First-principles data

formula; space group; functional; ΔE_f [eV/atom]
Ca2GaMoO6; P21/c; r²SCAN+U; -2.66
Ni2IrPdAl4; R-3m, no. 166; r2SCAN; -0.79